DFT results

yttrium and chlorine co-doped monoclinic Hf0.5Zr0.5O2 (P21/c) with cation-site and anion-site dopant fractions of 6.25% and 3.12% respectively, fully relaxed Hf15Zr15Y2O62Cl2 supercell, one special quasi-random structure by r²SCAN+rVV10 -> monoclinic angle 98.9 degrees, volume per cation site 35.22 Å³